Simulation summary

r²SCAN on r²SCAN+rVV10 geometries run on freestanding (010)-oriented monoclinic HfO₂ (P21/c) thin film with a thickness of 6 cation layers, 2 HF adsorbed on each surface per 26 Å² cell (remark: not checked against measurements; sensitive to the arrangement of H) finished: abs. face-to-face vacuum-level offset = 0.00 eV
DFT-r2SCAN run on amorphous In-Ga oxide (In:Ga = 3:1), In atom (neighbours O at 2.12, 2.12, 2.13 and 2.18 Å; H at 1.80 Å; nearest metal Ga at 3.12 Å; 1.8 Å from the defect) at interstitial H (charge -1; as H on metal; nearest metals In at 1.8 Å, In at 2.0 Å, Ga at 2.8 Å, In at 3.0 Å and Ga at 3.1 Å) (remark: not checked against measurements; a learned potential made the glass; usually not the lowest form at this charge; without the cell's charged background, about 0.2 eV higher per unit of positive charge; with the core hole its sign may differ) finished: initial-state ΔBE(In 1s) vs. the In mean in the defect-free film = 0.03 eV, defect-induced initial-state shift in the In 1s binding energy of the same atom = -0.51 eV
PBEsol + defect scattering theory run on Al-Sc compound Al₃Sc [Pm3̄m], S substituting for Sc in an off-center position (remark: not checked against measurements) finished: Δρ_0/c in the dilute limit = 21.3 μΩ cm per at.%
B3LYP-D4/C-PCM run on the second transition state in the aqueous cleavage of the Si-N bond of Si(OH)3-NHSiF3 (a cluster model of silicon nitride) by HF, 3 further explicit waters, etchant at 1 mol/L, associative path; at this point: H transfer finished: internuclear distance of the scissile Si–N bond to the leaving group = 1.924 Å, abs(ν_imag) = 609 cm-1
r²SCAN ΔSCF run on In₂O₃ in the amorphous phase, O atom (of those within 4 Å) whose 1s level changes most at an O vacancy holding two H (charge 0) (remark: not checked against measurements; a learned potential made the glass; some sites aren't minima in HSE06; some sites include a lasting rearrangement of the glass) finished: average O 1s chemical shift from the mean oxygen binding energy in the defect-free film (4 sites) = -0.06 eV, O 1s chemical shift with respect to the average O 1s binding energy in the defect-free film, lowest of 4 sites = -0.33 eV, O 1s BE shift vs. the defect-free film's O mean (highest of 4 sites) = 0.25 eV, intersite spread in the chemical shift of the O 1s photoelectron binding energy (1σ, 4 sites) = 0.25 eV
HSE06-D3//r²SCAN+rVV10 run on CoCp(CO)2 adsorbed on Si(100)-(2×1), with one Cl on each dimer atom, associative (non-dissociative) adsorption at 0.85 nm⁻² (remark: not checked against measurements) finished: adsorption energy, negative when adsorption is favourable = -0.45 eV
HSE06 on r²SCAN geometries run on amorphous indium-zinc oxide (1:2 In:Zn), O atom (bonded to 3 In and 1 Zn; 3.61 Å from the defect) at interstitial H (charge +1; as a hydroxyl; nearest metals Zn at 2.3 Å, In at 2.6 Å, In at 2.8 Å, In at 2.9 Å and Zn at 3.2 Å) (remark: such values missed their lab check; a learned potential made the glass) finished: nuclear quadrupole coupling constant C_Q of ¹⁷O = 2.57 MHz
optB88-vdW//rev-vdW-DF2 run on Al(CH₃)* + H* → Al* + CH₄* on the Mo(110) surface (remark: this method puts whole depositions too far uphill) finished: reaction energy with each species adsorbed separately = 0.66 eV
r²SCAN+rVV10 run on amorphous Si₄₀C₄₄H₆₀ (SiC:H, [H] = 42 at.%), reaction Si-CH3 + H2 → Si-H + CH4 of one molecule with one Si-CH3 bond, at one 1.88 Å bond picked for a low transition state and for a low product, with the attacked Si bonded to 2 C and 2 Si, and the leaving C to 3 H and 1 Si at angles of 108°, 109° and 114° to the bond (remark: the glass is a bond-switching model; other bonds change too) finished: transition-state ΔZPE with respect to the free molecule and the bare glass = 0.08 eV
r²SCAN+rVV10 run on OH-terminated SiO₂(101) (α-cristobalite, single silanols, 4.9 OH nm⁻²), etch step (*O)3Si(CH3) + HF(g) + H2O(g) → (*O)2SiF(CH3) + *OH + H2O(g) (HF breaking the Si-O back bond, with H2O as the proton's relay), 1.63 nm² surface cell finished: change in supercell dipole along the outward surface normal, from the pre-reaction surface to the post-reaction surface free of gaseous products = 0.13 e Å
ωB97X-D3(BJ) run on gaseous V(OMe)2⁻, triplet, anion of: dimethoxovanadium finished: center–ligand internuclear distance R(V–O) = 1.804 Å, angle between two V–O bonds = 180 deg
rev-vdW-DF2 run on cyclo[CH(SiI)CHCHCHCH] adsorbed on Si-terminated TaSi2(10-12) finished: net atoms-in-molecules (AIM) charge of the adsorbate = -1.58 e, adsorption-induced work function change at a coverage of one adsorbate per 1.53 nm² = -0.26 eV, harmonic ν_max of the adsorbate = 3120 cm-1
TASK on r²SCAN geometries run on H-doped SnO₂ (P42/mnm, 1.04% of O sites substituted, 5.7×10²⁰ cm⁻³), periodically repeated neutral dopants, lattice constants fixed at the undoped r2SCAN values, no SOC (remark: the same calculation in HSE06 missed its lab check) finished: Fermi level relative to the valence band maximum = 3.486 eV, increase in the optical absorption threshold energy = 0.962 eV, optical (conductivity) effective mass of electrons = 0.406 m_0, intraband plasma frequency = 1.40 eV
r²SCAN+rVV10 run on Ru(0001), with a full layer of H in fcc hollows, F atom (in HF, which has no bond to the surface; bonded to H) of reacted XeF2 (split into Xe (with no bond to the surface), F (on Ru) and HF (with H from the slab, with no bond to the surface)), coverage 0.99 per nm² (remark: other products may be lower) finished: length of the F–H bond = 0.93 Å, height above the topmost non-hydrogen atom of the adsorbate-free surface = 3.5 Å
DFT-r2SCAN run on rutile SnO₂, K replacing Sn finished: unpaired electron count at charge -2 = 1, unpaired electron count at charge -3 = 0.0
DFT-r2SCAN run on amorphous InGaZnO₄ cooled from the melt at 270 K/ps, O atom (bonded to 1 In, 2 Ga and 1 Zn at 1.87 to 2.23 Å), defect-free, melt-quenched sample 5 (remark: such values missed their lab check; a learned potential made the glass) finished: nuclear quadrupole coupling constant C_Q of ¹⁷O = 2.90 MHz, EFG tensor asymmetry = 0.73
r²SCAN+rVV10 run on lanthanum substituted for hafnium and complexed with one oxygen vacancy at the head-to-tail 90° (011) domain boundary in orthorhombic Hf₀.₅Zr₀.₅O₂ (space group Pca21), a twin that exchanges b and c, by the operation (a,c,b), cations ordered in planes that alternate along a, charge +1, defect at (0, 0, 0) and (0.25, -0.25, -0.25) of the non-polar parent's cell, 3-fold O site, one defect per 75 Å² of wall, wall moving with oxygen staying in its cation tetrahedron (remark: not checked against measurements; the periodic cell distorts the wall's potential step; the wall slides freely from some places; only estimated from the clean wall's barrier; uncorrected for its images' field, which can attract the wall) finished: maximum cumulative energy rise as the domain wall passes the defect, easier direction = 0.679 eV, overall energy barrier for the domain wall to pass the defect, harder direction = 0.679 eV
LAK on r²SCAN geometries run on amorphous Ga-Zn oxide (Ga:Zn = 1:2), O atom (neighbours Zn at 1.83 Å (which has 3 O), Zn at 1.87 Å (4 O), Zn at 1.90 Å (3 O); 3.05 Å from the defect) at an O vacancy (charge +1; the missing O was bonded to 1 Ga and 3 Zn; nearest metals Zn at 1.6 Å, Zn at 1.9 Å, Zn at 2.2 Å, Ga at 3.2 Å and Zn at 3.2 Å) (remark: a learned potential made the glass; this form is never the stable one in HSE06) finished: s-orbital spin population in the atom's PAW sphere = 0.008 electrons, p contribution to the atom's net spin in its projector augmented-wave (PAW) sphere = 0.057 electrons
HSE06 on r²SCAN geometries run on amorphous indium-gallium oxide (1:5 In:Ga), Ga atom (neighbours O at 1.82, 1.83, 1.85 and 1.92 Å; nearest metal Ga at 2.80 Å; 2.62 Å from the defect) at interstitial H (charge +1; as a hydroxyl; nearest metals Ga at 2.4 Å, Ga at 2.6 Å, In at 2.7 Å, Ga at 2.9 Å and Ga at 3.6 Å) (remark: such values missed their lab check; a learned potential made the glass) finished: ⁷¹Ga quadrupolar coupling constant C_Q = 20.8 MHz, EFG tensor asymmetry = 0.44
HSE06 ΔSCF on r²SCAN geometries run on amorphous In-Ga-Zn oxide (In:Ga:Zn = 10:1:1), In atom (with a share of the trapped electrons; neighbours O at 2.14, 2.16, 2.21 and 2.36 Å; nearest metal In at 2.69 Å; 2.25 Å from the defect) at an O vacancy holding one H (charge -1; as H on metal; the missing O was bonded to 3 In; nearest metals In at 2.1 Å, In at 2.2 Å, In at 2.3 Å, In at 2.6 Å and In at 3.6 Å) (remark: not checked against measurements; a learned potential made the glass; it may ionize in a larger cell; metals trap two of the electrons, and in HSE06 such forms are almost never as stable as charge +1; without the cell's charged background, about 0.2 eV higher per unit of positive charge) finished: In 3d core-level shift (CLS) from the mean In binding energy in the pristine film = -0.44 eV
DFT-r2SCAN run on amorphous indium-gallium oxide (1:1 In:Ga), Ga atom (bonded to 4 O; 3.50 Å from the defect) at an O vacancy (charge +2; the missing O was bonded to 1 In and 2 Ga; nearest metals Ga at 1.9 Å, In at 2.5 Å, Ga at 2.7 Å, In at 3.4 Å and Ga at 3.5 Å) (remark: such values missed their lab check; a learned potential made the glass; includes a lasting rearrangement of the glass; the sign means little, as η is near 1) finished: ⁷¹Ga quadrupolar coupling constant C_Q = -12.0 MHz, EFG tensor asymmetry = 0.99
HSE06 on r²SCAN geometries run on amorphous In-Ga-Zn-O (In:Ga:Zn = 2:2:1), O atom (bonded to 1 In and 2 Ga; 2.80 Å from the defect) at interstitial H (charge -1; as H on metal; nearest metals In at 1.9 Å, In at 2.0 Å, Ga at 2.8 Å, Ga at 3.0 Å and In at 3.3 Å) (remark: such values missed their lab check; a learned potential made the glass; usually not the lowest form at this charge) finished: nuclear quadrupole coupling constant C_Q of ¹⁷O = 5.07 MHz
r²SCAN+rVV10//rev-vdW-DF2 run on atomic Si adsorbed on Ni/Si-terminated NiSi(010) (axes b < a < c) (remark: the same calculation in rev-vdW-DF2 missed its lab check) finished: formation energy w.r.t. SiH₄(g) + H₂(g) = -0.50 eV
RPBE//rev-vdW-DF2 run on SiHCl₃* ⟶ SiCl₃* + H* at the Si-terminated (011) facet of RhSi (MnP structure type, lattice constants b < a < c) (remark: the reactant is unbound in this method, so this means little) finished: reaction barrier measured from the adsorbed reactant = 0.14 eV
PBE0-D3(BJ) run on gas-phase reaction AlH2(vinyl) → AlH3 + C2H2 (remark: not checked against measurements; the saddle lies below the separated products) finished: ΔH‡ (298 K), one step = 181.7 kJ mol⁻¹, one-step entropy change on activation at 298 K and 1 bar = -8 J/(mol K)
HSE06 on r²SCAN geometries run on β-Ga2O3 (C2/m) with Ti on 8.33% of the Ga sites (3.2×10²¹ cm⁻³), periodic array of neutral dopants, site beside 6 O, at the undoped r2SCAN lattice, no spin-orbit coupling (remark: not checked against measurements) finished: total magnetic moment per dopant = 1 μ_B, μ(Ti) = 0.89 μ_B, magnetic moment on the atoms neighboring Ti = -0.03 μ_B
harmonic transition-state theory on RPBE//rev-vdW-DF2 run on CHCHC(ads) → CHC(ads) + CH(ads) on Rh(111) finished: log10 k_fwd (s⁻¹) at 200 °C = 1.6, log10 k_fwd (s⁻¹) at 300 °C = 3.7, log10 k_fwd (s⁻¹) at 400 °C = 5.2, log10 of the site-normalized backward rate constant in s⁻¹ at unit coverages, 300 °C = 2.5
DFT-r2SCAN run on B-doped Ge (Fd-3m, 2.0×10²⁰ cm⁻³, 0.463 at.% substitutional B), periodic charge-neutral doping, pristine r2SCAN lattice constants, SOC not included, using the L-valley conduction band edge (remark: the same calculation in HSE06 missed its lab check) finished: increase in the optical absorption threshold energy = 0.336 eV, hole effective mass from the plasma frequency = 0.261 m_0, intraband plasma frequency = 1.03 eV
DD-RSH-CAM run on zinc-blende Ge₀.₅Si₀.₅, Pt replacing Ge finished: d_min(Pt–Si), q = +1 = 2.34 Å, Pt displacement from the ideal lattice site, charge state +1 = 0.06 Å, d_min(Pt–Si), q = 0 = 2.30 Å, Pt displacement from the ideal lattice site, charge state 0 = 0.21 Å, d_min(Pt–Si), q = -1 = 2.30 Å, Pt displacement from the ideal lattice site, charge state -1 = 0.18 Å
CCSD(T)//ωB97X-D3(BJ) run on H⁻ + GeH(OH₂)⁺ ion-pair channel of gas-phase GeH₂(OH₂) under electron impact (remark: not checked against measurements) finished: thermochemical threshold E_th(0 K) = 8.74 eV
r²SCAN+rVV10//rev-vdW-DF2 run on dissociation of adsorbed AlClF into AlCl* and F* on Al-terminated Al₃Ta(110) (remark: this method puts whole depositions too far uphill) finished: reaction energy with each species adsorbed separately = 0.80 eV
r²SCAN + transition-state theory run on H interstitial in 1:4:1 (In:Ga:Zn) amorphous In-Ga-Zn oxide, N = 174 atoms, sample 5 (remark: a learned potential made the glass; the activation energy is too high, to judge by measurements) finished: base-10 logarithm of the defect diffusivity in cm²/s at 100 °C in the +1 charge state = -21.2, base-10 logarithm of the defect diffusivity in cm²/s at 200 °C in the +1 charge state = -16.8, base-10 logarithm of the defect diffusivity in cm²/s at 300 °C in the +1 charge state = -14.0, base-10 logarithm of the defect diffusivity in cm²/s at 400 °C in the +1 charge state = -12.0